First-principles data

LDA gives tetragonal Fe4PdPtB4 in P4/m (spins ferromagnetic) a magnetization M of 0.72 μB per atom.

LAK gives rhombohedral Cu2Sc3AlO8 in R-3m a magnetization M of 0.14 μB per atom.